DFT results

| Compound | Space group | System | Method | Remark | Result |
|---|---|---|---|---|---|
| La2LuYO6 | #6 | neutral La(i), relative to the pure elements, supercell of 30 atoms | SevenNet-l3i5 (machine-learned potential) | - | E_form 4.74 eV |
| GeBiScTe4 | - | neutral v(Sc) in a sheet, supercell of 28 atoms | DFT (LDA) | doubtful: the cell, or its vacuum, may be too small for this result | net spin magnetisation per cell 0.953 μ_B; largest local magnetic moment (spin contribution) 0.243 μ_B |
| TlInI2 | - | atomically thin sheet | DFT-PBE | - | mean nearest-neighbour distance 3.281 Å; vertical height h between the lowest and highest atoms 3.431 Å; cell length a 7.043 Å; length of lattice vector b 21.10 Å; avg. distance from In to its 5 NNs 3.463 Å; avg. distance from Tl to its 5 NNs 3.485 Å |
| Hf3NbN4 | #12 | (1 0 0) surface, 10.4 Å thick | DFT-r2SCAN | - | workfunction 4.23 eV |